Calculated properties

reaction AlH3(N(CH3)3)* → AlH2(N(CH3)3)* + H* on Al-terminated Al3Ti(110) precovered with 3.6 N(CH3)2 per nm², 1.4 nm² of surface per periodic cell; harmonic transition-state theory on r²SCAN+rVV10//rev-vdW-DF2 (remark: the same calculation in rev-vdW-DF2 missed its lab check on clean surfaces' barriers; the layer rearranges into a higher form than its reference, and a lower one may exist; any barrier to entering the layer is left out; may be too fast, as any rise to the separated fragments isn't counted); log10 of the reactive sticking coefficient at 300 °C, neglecting site blocking by the layer: -2.0
niobium silicide (NbSi2) [P6_222, No. 180], vacancy-mediated migration of platinum, Nb sublattice, paired with V_Nb, rich limits at the elemental references or the onset of spontaneous vacancy formation, other compounds not considered; PBEsol on r²SCAN geometries (remark: the same calculation in r2SCAN missed its lab check; an upper bound; diffusion in real samples may be far faster); Nb-rich activation energy for diffusion via equilibrium vacancies: 8.46 eV; Si-rich activation energy for diffusion via equilibrium vacancies: 6.48 eV
ZrSiO4 [I4_1/amd, No. 141], (H_i–La_Zr) defect complex, charge +2, spin 1, about C1 symmetry, nucleus: O with 1 Si at 1.66 Å and 2 Zr at 2.23 to 2.31 Å, 7.93 Å from the atom with the most spin; PBEsol on HSE06 geometries (remark: the defect's images may have set the spin's place); isotropic ¹⁷O hyperfine constant A_iso: -18.9 MHz; axial component of the ¹⁷O hyperfine tensor, (A∥ − A_iso)/2: -28.4 MHz; nuclear quadrupole coupling constant of ¹⁷O: -3.87 MHz; net unpaired spin inside the atomic Voronoi polyhedron: 0.358 electrons
a-InGaZnO (In:Ga:Zn = 10:1:1), In atom (bonded to 5 O; to 6 O without the defect; 2.32 Å from the defect) at an O vacancy holding two H (charge +2; as one H on metal and a hydroxyl; the missing O was bonded to 2 In and 1 Ga; nearest metals Ga at 1.8 Å, In at 2.0 Å, In at 2.3 Å, In at 3.2 Å and In at 3.5 Å); r²SCAN (remark: such values missed their lab check, which had only other elements; a learned potential made the glass); ¹¹⁵In quadrupolar coupling constant C_Q: -261 MHz; electric-field-gradient (EFG) asymmetry η: 0.85